DFT results

formula & symmetry & system & theory & strain component in the direction normal to (110) [%] \\
\hline
MoSi2-type OsAl₂ & - & (110) in-plane biaxial strain of -0.5% & DFT-PBEsol & 0.244 \\
AlBP2 & P-4m2 & -2.25% biaxial strain in the (110) plane & DFT-PBEsol & 2.015 \\